Computed values

DFT-r2SCAN gives La2Ni3AuAs4 in No. 115 a band centre from the Fermi level (filled shells, Au 5d) of -5.53 eV, an electrons per atom (filled shells, As 4s) of 1.6, a band centre from the Fermi level (filled shells, As 4s) of -11.73 eV, an electrons per atom (filled shells, As 4p) of 3.7 and a band centre from the Fermi level (filled shells, As 4p) of -4.10 eV.